First-principles data

Formula	Symmetry	System	Theory	Valence angle ∠(Al–H–Zr) [degrees]
α-alumina	R-3c, #167	H in an interstitial position neighboring a Zr substitutional on Al, charge -2, C3 symmetry, atom: the defect's H, with 1 Al and 1 Zr as neighbours	r2SCAN	180